DFT (r2SCAN) gives the (211) face of orthorhombic TiGe (titanium germanide) (Pnma) a surface energy per unit area of 1.4 J m⁻².

DFT (r2SCAN) gives Hf2ZrN (R-3m) a bulk modulus K of 147 GPa.

DFT (r2SCAN) predicts that a (110)-oriented orthorhombic intermetallic YPdAg surface (Pmma) (remark: perhaps lowered by a distortion) has a surface energy per unit area of 1.0 J m⁻².

the study of a defect (r²SCAN+rVV10, against HSE06's band edges) predicts that Mg at the Ge position (Mg_Ge) in triclinic ordered GeSe0.25S0.75 (P-1) has a formation energy of the defect with the Fermi level at mid-gap, under growth conditions that favour it of 0.94 eV.